First-principles data

amorphous ZnSnO3, reaction Zn-O + H2O → Zn-OH + H-O of one molecule with one Zn-O bond, at one 2.01 Å bond picked for a low transition state, with the attacked Zn bonded to 4 O, and the leaving O to 2 Sn and 1 Zn at angles of 98° and 132° to the bond by transition-state theory on r2SCAN+rVV10 (remark: not checked against measurements; a learned potential made the glass; other bonds change too; the search is unsure in glasses with a metal; includes a lasting rearrangement of the glass; no tunnelling or back reaction) => log₁₀ k_eff (effective rate per bond in s⁻¹, equilibrium with 1 bar gas, 400 °C) 4.7, log₁₀ k_eff (effective rate per bond in s⁻¹, equilibrium with 1 bar gas, 900 °C) 4.9